DFT results

Compound  Space group  Case  Method  Result
BeS₂Zn  R3m, No. 160  -1.6% biaxial strain in the (0001) plane  r²SCAN  energy relative to the unstrained cell 5.397 meV/atom; mean in-plane stress, positive in tension -3.050 GPa
2H graphite (C)  -  +2% uniaxial strain along [1-100], other dimensions held  DFT-LDA  energy relative to the unstrained cell 11.46 meV/atom; uniaxial stress, positive in tension 20.98 GPa